{"compound": "BC2N", "space_group": "Pmm2", "system": "uniaxially strained by +1.5% along [010]", "method": "DFT (PBE)", "static dielectric constant ε_0": 7.3}
{"compound": "beryllium zinc oxide BeZnO2", "space_group": "P3m1", "method": "DFT (PBE)", "static dielectric constant ε_0": 10.3}
{"compound": "scandium indium aluminum nitride Sc3InAl2N6", "space_group": "Cm", "system": "-0.75% (001) biaxial strain", "method": "DFT (PBEsol)", "remark": "doubtful", "static dielectric constant ε_0": 36.3}
{"compound": "NaH", "space_group": "Fm-3m", "system": "-1.2% uniaxial strain along [001]", "method": "PBE+D3(BJ)", "static dielectric constant ε_0": 8.6}
{"compound": "rock-salt AgCl", "space_group": "Fm-3m", "observed": "static permittivity 12.3 (rock salt (B1), at 1 MHz)", "method": "DFT (PBEsol)", "static dielectric constant ε_0": 12.3}
{"compound": "Na3VO4 (trisodium orthovanadate)", "space_group": "I-42m", "system": "+1.6% (001) biaxial strain", "method": "DFT (PBEsol)", "static dielectric constant ε_0": 5.6}
{"compound": "PbMgSSe", "space_group": "R3m", "method": "DFT (PBE)", "static dielectric constant ε_0": 14.1}
{"compound": "AlBN2", "space_group": "P3m1", "system": "at 10 GPa", "method": "DFT (PBE)", "static dielectric constant ε_0": 9.3}
{"compound": "HfO2 (hafnium(IV) oxide)", "space_group": "P4_2/nmc", "observed": "HfO2 (phase not stated): static permittivity 25 (298 K)", "method": "DFT (r2SCAN)", "static dielectric constant ε_0": 116.2}
{"compound": "NaNCO", "space_group": "R3m", "system": "+2.4% uniaxial strain along [0001]", "method": "DFT (r2SCAN)", "static dielectric constant ε_0": 4.3}
{"compound": "rosiaite (lead metaantimonate)", "system": "under biaxial strain of +2.4% in the (10-10) plane, other dimensions fixed", "method": "DFT (PBEsol)", "static dielectric constant ε_0": 24.0}
{"compound": "Cd2BeS2Se", "space_group": "Imm2", "method": "DFT (PBEsol)", "static dielectric constant ε_0": 9.7}
{"compound": "magnesite (magnesium carbonate)", "space_group": "R-3c", "observed": "static permittivity 8.1 (291 K, at 0.2 MHz)", "method": "DFT (PBE)", "static dielectric constant ε_0": 7.0}
{"compound": "zinc indium aluminum oxide Zn2InAlO5", "space_group": "P6_3/mmc", "system": "+2% (0001) biaxial strain", "method": "DFT (PBEsol)", "static dielectric constant ε_0": 10.6}
{"compound": "CaFCl", "space_group": "F-43m", "method": "DFT (LDA)", "static dielectric constant ε_0": 13.8}
{"compound": "rhombohedral barium metatitanate", "observed": "static permittivity 500 (trigonal perovskite, 173 to 203 K, approximate, below 100 MHz)", "method": "DFT (PBE)", "static dielectric constant ε_0": 31.5}